Calculated properties

compound; theory; cell volume per atom [Å3/atom]
orthorhombic perovskite NaOsO3; AM05; 11